Computed values

* calcium monoaluminate in P2$_1$/m, strontium substituting for calcium, 1 of 4 replaced: DFT-HSE06 theoretical largest gap near E$_F$ 6.792 eV, theoretical occupied-unoccupied gap 6.792 eV
* V$_5$Te$_4$ in I4/m: BEEF-vdW (remark: doubtful) magnetic moment per atom 0.90 μB per atom
* Ca$_2$Pt$_3$Sn in R$\bar{3}$m, nickel substituting for platinum, 1 of 12 replaced: r2SCAN+rVV10 substitution energy 1.17 eV
* tetragonal Ba$_2$CaReO$_6$, vanadium substituting for rhenium, 1 of 4 replaced: rMS-RPBEl electronic density of states near the Fermi level (within about 0.4 eV) 0.356 states/eV per atom
* ScPd$_2$AgGa$_2$ in P$\bar{3}$m1: DFT-r2SCAN heat of formation -0.62 eV atom⁻¹
* AgF in P63/mmc, neutral F vacancy, 36-atom cell: DFT-r2SCAN theoretical occupied-unoccupied gap 0.000 eV
* laurionite-type SrHOI(0 1 0) surface, film 8.4 angstroms in thickness: DFT-r2SCAN valence band maximum below the vacuum level 5.54 eV
* HfNi$_6$Si$_6$ in P6/mmm: DFT-PBEsol elastic stiffness c33 471.7 GPa, elastic stiffness c44 98.41 GPa, Hill-averaged Poisson ratio 0.294, longitudinal sound speed in the polycrystalline material 6.601 km/s, transverse elastic wave velocity in the polycrystal 3.568 km/s, Debye temperature from elastic constants 518.4 K